In3GaAs2Sb2 (space group Pmm2), Te substituting for Sb, 1 in 8; PET-MAD-S 1.6 (machine-learned potential); substitution energy -0.5 eV
orthorhombic SnCdSCl2 (space group Cmcm), selenium substituting for chlorine (SeCl), substituted fraction x = 1/12; HSE06 (remark: doubtful: it includes the strain energy of another functional's geometry); substitution energy 2.2 eV
orthorhombic NiMgO2 (space group Pmmm), fluorine substituting for oxygen (FO) (next to 4 Mg and 2 Ni), substituted fraction x = 1/24; PBEsol; substitution energy 0.3 eV
cubic SnCu7 (space group Fm-3m), antimony substituting for tin (SbSn), substituted fraction x = 1/4; PBEsol (remark: doubtful); substitution energy 0.3 eV
tetragonal V2MgO4 (space group I4_1/amd), tantalum substituting for magnesium (Ta_Mg), substituted fraction x = 1/4; r2SCAN (remark: not the ground state; doubtful: the cell's symmetry or starting geometry may have kept it from a lower structure); substitution energy 2.5 eV
hexagonal GaHf4GeC2 (space group P-6m2), silicon substituting for carbon (SiC), substituted fraction x = 1/8; r2SCAN; substitution energy 3.3 eV
cubic Sn3Au4 (space group I-43d), bismuth substituting for tin (BiSn), substituted fraction x = 1/12; SevenNet-0 (machine-learned potential); substitution energy -0.2 eV
orthorhombic Cu3PS4 (space group Pmn2_1), mercury substituting for copper (HgCu) (site 1 of 2), substituted fraction x = 1/12; r2SCAN; substitution energy 2.0 eV
tetragonal AuYO (space group P4/nmm), tantalum substituting for yttrium (TaY), substituted fraction x = 1/8; PET-MAD-S 1.6 (machine-learned potential); substitution energy 3.4 eV
monoclinic VTaHfSi6 (space group P2), arsenic substituting for silicon (As_Si) (next to 1 Hf, 5 Si, 1 Ta and 3 V), substituted fraction x = 1/24; OFR2 (remark: doubtful: it includes the strain energy of another functional's geometry); substitution energy 0.2 eV
monoclinic InVO4 (space group C2/m), S substituting for O (site 1 of 5), 1 in 32; PBEsol; substitution energy 3.2 eV
trigonal Ga6N2P3As (space group P3m1), tellurium substituting for arsenic (TeAs), substituted fraction x = 1/4; PET-OMat-S (machine-learned potential); substitution energy 0.7 eV